HfTa2Zr3N6 in P-6m2, #187 by OFR2 => volume 11.3 Å³ per atom
ZrRuRhGa in F-43m, +2.25% shear strain between [110] and [001] by PBEsol (remark: without LO-TO splitting) => highest zone-center phonon frequency 219 cm⁻¹